First-principles data

r2SCAN meta-GGA run on Hf2TaMoC4 [R-3m] finished: volume = 11.5 Å³/atom
the study of adsorption in HSE06 (starting from r2SCAN's structures) run on chalcopyrite ZnSiAs2 [I-42d], (110) surface finished: adsorption energy of CO by HSE06 = -0.36 eV
r2SCAN meta-GGA run on La3Bi5O8I4Cl4 [P4mm] finished: electronic permittivity by r2SCAN = 5.86
r2SCAN meta-GGA run on Mo5ReSbTe7 [No. 1] finished: volume = 26.1 Å³/atom
r2SCAN meta-GGA run on CoNi4Sb4Te [No. 63] finished: magnetic moment = 0.00 μB/atom
r2SCANh run on AuZn16Ge8Si8As31 [No. 1] finished: volume = 21.9 Å³/atom
r2SCAN+rVV10 run on KNa2Th2Mg4P4N2Cl [No. 139] finished: theoretical band gap = 1.85 eV
r2SCAN meta-GGA run on Na2Th8(CN2)5N8 [No. 166] finished: density = 6.89 g/cm³
r2SCAN meta-GGA run on NiRhO3 [No. 161], (01-12) slab, slab: large finished: adsorption energy of H2O by r2SCAN = -1.33 eV, adsorption energy of NH3 by r2SCAN = -1.78 eV, adsorption energy of H2O less that of NH3 by r2SCAN = 0.45 eV
r2SCAN+rVV10 run on KPt4Ga3 [No. 123], face: (0 0 1) (remark: with most of the surface rearranged) finished: share of the equilibrium shape on {001} = 35 %
r2SCAN+rVV10 run on Ba3Ge2Se2 [Amm2], (100) surface finished: surface energy = 0.37 J/m2
r2SCAN+rVV10 run on ThZr2 [P6/mmm], (10-11) surface finished: surface energy = 1.69 J/m2
r2SCANh run on Be15PtSe16 [No. 12] finished: formation energy = -0.42 eV/atom
r2SCAN meta-GGA run on Nb3Ir [No. 123] finished: magnetic moment = 0.00 μB/atom
r2SCAN meta-GGA run on TaOsIrZn [No. 131] finished: magnetic moment = 0.00 μB/atom
r2SCAN+rVV10 run on K2VTe3O12 [No. 166] finished: density-of-states mass of the electrons = 1.58 mₑ, density-of-states mass of the holes = 10.64 mₑ, electrons' least distance to the next band, among the states near their edge = 0.39 eV, electron mass in the lightest direction = 0.97 mₑ, electron mass in the heaviest direction = 1.34 mₑ, distance from the electrons' edge to the other spin's = 0.13 eV
r2SCAN+rVV10 run on Sr2IrSi [No. 38] finished: shear modulus = 23 GPa, Young's modulus = 60 GPa
r2SCAN meta-GGA run on Hf2Ta2C3N [No. 123] finished: density = 13.83 g/cm³, energy above competing phases = 42 meV/atom, states at Fermi level = 0.27 per eV per atom
r2SCAN+rVV10 run on NbSe3 (niobium triselenide) [No. 11] finished: formation energy = -0.80 eV/atom
r2SCAN+rVV10 run on NaBi3O8 [No. 65], (011) slab finished: work function = 4.92 eV
the study of doping limits (r2SCAN, against HSE06's band edges) run on LiBaCuS2 [No. 70] finished: p-type doping limit above the valence-band top = -0.50 eV, n-type doping limit below the conduction-band bottom = 1.10 eV
r2SCAN meta-GGA run on Ir3Pt5P3 [I41md] finished: shear modulus = 71 GPa, Young's modulus = 196 GPa
r2SCAN meta-GGA run on NaLi2CaAlSiN4 [Pc] finished: electronic permittivity by r2SCAN = 4.31
r2SCAN meta-GGA run on Al35Si2P35 [No. 156], (11-20) slab finished: surface energy = 0.93 J/m2
r2SCAN meta-GGA run on Y2Ru3Ir [R-3m] (remark: the magnetic order is undecided) finished: magnetic moment = 0.00 μB/atom
r2SCAN+rVV10 run on rock salt yttrium antimonide finished: shear modulus = 41 GPa, Young's modulus = 102 GPa
r2SCAN+rVV10 run on InGa2Hf3Se9 [P-31m] finished: volume = 25.6 Å³/atom
r2SCAN meta-GGA run on TiPt6Zn [No. 123] finished: volume = 14.9 Å³/atom
r2SCAN meta-GGA run on EuZr3C2N2 [R-3m], (0001) surface, another cut finished: surface energy = 2.79 J/m2
r2SCAN+rVV10 run on Hg7SnP4Br6 [P213], neutral Hg vacancy finished: change of the net moment by a vacancy = 0.00 μB
HSE06+D3 run on Ca2In(OH)S3 [No. 166] finished: magnetic moment = 0.00 μB/atom
r2SCAN meta-GGA run on Ta3Os [Pm-3n], interstitial H finished: binding energy of one added H atom = -0.06 eV, volume that one added H atom takes up = 2.4 Å³, change of the cell's net moment with one H atom added = 0.00 μB